Computed values

Formula  Space group  System  Theory  Remark  Result
Y<sub>3</sub>Sc<sub>2</sub>Sb<sub>3</sub> (yttrium scandium antimonide)  P6<sub>3</sub>/mcm, hexagonal  Lu-for-Y substitution (LuY), sublattice concentration 1/12  HSE06 hybrid DFT  -  density of states within about 0.4 eV of the Fermi level 0.604 states/eV per atom
Ni3Ti-type Pd<sub>3</sub>Ti  -  Li-for-Pd substitution (LiPd) (site 2 of 2), sublattice concentration 1/36  r2SCAN+SOC  doubtful: it includes the strain energy of another functional's geometry  substitution energy 0.75 eV
MgBiO<sub>3</sub> (magnesium bismuth oxide)  R-3, rhombohedral  (11-20) facet, 5.6 Å thick  HSE06 hybrid DFT  -  ionization energy 7.52 eV
In<sub>2</sub>PBi  I-42d, tetragonal  neutral Bi vacancy (VBi), relative to the pure elements, supercell of 32 atoms  r2SCAN+SOC  doubtful: it includes the strain energy of another functional's geometry  formation energy 2.25 eV
Mg2CuAl  P4mm  -  MACE-MPA-0 (machine-learned potential)  -  lowest optical phonon at the zone centre (negative if imaginary) 118.8 cm⁻¹
TaWN (tantalum tungsten nitride)  P31m, trigonal  C-for-N substitution (CN) (site 2 of 2), sublattice concentration 1/9  DFT-LDA  doubtful: it includes the strain energy of another functional's geometry  substitution energy 1.50 eV
KAuS<sub>3</sub> (potassium gold sulfide)  C2/c, monoclinic  -  r2SCAN+D3(BJ)-ATM  -  formation energy -0.59 eV per atom
B<sub>2</sub>NAs  C2, monoclinic  sheet, N = 2 layers  r2SCAN+D3(BJ)  -  cleavage energy 0.29 J/m²
GaAs  P42/mnm  (100) surface, 17.3 Å film  HSE06 hybrid DFT  -  mean distance to the nearest neighbour 2.433 Å; distance between the film's outermost nuclei 15.28 Å; shortest distance between two atoms 2.377 Å
In<sub>2</sub>KClBr<sub>2</sub>  I4/mmm, tetragonal  -  r2SCAN meta-GGA  -  lattice constant a 4.618 Å; lattice constant c 19.67 Å
intermetallic MnFeAl  I4mm, tetragonal  -  PET-OMat-S (machine-learned potential)  -  bulk modulus 152 GPa
intermetallic NiPd<sub>3</sub>Cu<sub>2</sub>Sn<sub>2</sub>  Pmmm, orthorhombic  -  MS1  -  theoretical band gap 0.00 eV
Ba<sub>2</sub>SrS<sub>3</sub> (barium strontium sulfide)  Immm, orthorhombic  (010) facet, 9.3 Å thick  DFT (PBEsol)  -  surface energy 0.37 J/m²
intermetallic YAu<sub>4</sub>  C2/m, monoclinic  (100) facet, 10.0 Å thick  DFT-LDA  -  density of states within about 0.2 eV of the Fermi level 0.385 states/eV per atom
InGa3TeS3  P3m1  -  r2SCAN+rVV10  -  theoretical widest gap near the Fermi level 0.703 eV; theoretical gap between filled and empty levels 0.703 eV
NiFe3Co3  Fmm2  -  r2SCAN meta-GGA  -  density of states within about 0.4 eV of the Fermi level 0.620 states/eV per atom; spin polarisation near the Fermi level -57.60 %; largest spin moment on one atom 2.909 μB
intermetallic GaAl<sub>5</sub>  P-3m1, trigonal  -  MS-PBEl  -  density of states within about 0.4 eV of the Fermi level 0.410 states/eV per atom
intermetallic BaSr<sub>2</sub>Cu  R-3m, rhombohedral  -  r2SCAN+SOC  -  density of states within about 0.2 eV of the Fermi level 1.054 states/eV per atom; mean Fermi velocity 2.590 10⁵ m/s
W<sub>4</sub>Mo<sub>2</sub>C<sub>3</sub> (tungsten molybdenum carbide)  Cm, monoclinic  -  r2SCAN+rVV10  -  density of states within about 0.2 eV of the Fermi level 0.572 states/eV per atom
WMoS2Te2  -  As substituting for S (next to 1 Mo and 2 W) in a sheet, 1 in 12  HSE06 hybrid DFT  doubtful: it includes the strain energy of another functional's geometry  substitution energy 1.80 eV
ordered Sc<sub>3</sub>In<sub>0.5</sub>Ga<sub>0.5</sub>  P4/mmm, tetragonal  neutral Sc vacancy (VSc) (next to 4 In and 8 Sc), relative to the pure elements, supercell of 32 atoms  HSE06 hybrid DFT  doubtful: it includes the strain energy of another functional's geometry  formation energy 1.22 eV
LaNiGe  P63/mmc  (11-20) surface, 8.2 Å film  r2SCAN meta-GGA  -  mean distance to the nearest neighbour 2.558 Å; distance between the film's outermost nuclei 6.387 Å; shortest distance between two atoms 2.328 Å
Zn<sub>2</sub>PSb<sub>2</sub>As  Cc, monoclinic  -  DFT (PBEsol)  -  density of states within about 0.4 eV of the Fermi level 0.186 states/eV per atom; energy of mixing from Zn2PSb3 and Zn2PAs3 in the Cmc21 structure -3.491 meV/atom
K<sub>3</sub>Pt<sub>2</sub>O<sub>4</sub> (potassium platinum oxide)  Cmcm, orthorhombic  neutral Pt vacancy (VPt) (site 1 of 2), relative to the pure elements, supercell of 36 atoms  BEEF-vdW  doubtful: it includes the strain energy of another functional's geometry  formation energy 1.79 eV